WPt$_{3}$Ta$_{3}$Se$_{6}$S$_{8}$(0001) surface [P312, no. 149] | RPBE | RPBE ΔE$_{ads}$(*C) 4.62 eV | RPBE-calculated adsorption energy E$_{ads}$ for CH$_{3}$ 0.85 eV | ΔE_C* − ΔE_CH$_{3}$* from RPBE 3.77 eV
Zn7BeTeSe7 [R3m] | r²SCAN | atomic volume 22.7 Å^3/atom